Computed values

RuCo₅ (Cmmm, #65) by r2SCAN -> density of states within about 0.2 eV of the Fermi level 0.691 states/eV per atom, spin polarisation near the Fermi level -51.12 %, shear modulus (Hill average) 87.65 GPa, Young's modulus (Hill average) 231.5 GPa, largest spin moment on one atom 2.014 μB, Poisson's ratio (Hill average) 0.321
ScTa₂Ga₄ (I4/mmm, #139), +1.5% biaxial strain in the (001) plane, other dimensions held by r2SCAN+SOC -> density of states within about 0.2 eV of the Fermi level 0.360 states/eV per atom, energy relative to the unstrained cell 7.654 meV/atom, mean in-plane stress, positive in tension 4.613 GPa